DFT results

compound, functional, minimum adatom–Ta distance at the TS of the lowest-barrier hop [angstrom], "transition-state height above the clean surface's topmost atom, for the lowest-barrier hop [angstrom]", "q_Bader(TS), lowest-barrier hop [e]", absolute Hirshfeld spin moment of the adatom at the saddle point of the easiest hop [μB]
Ni adatom on Ta(110), r2SCAN+rVV10, 2.37, 1.80, -0.62, 0.00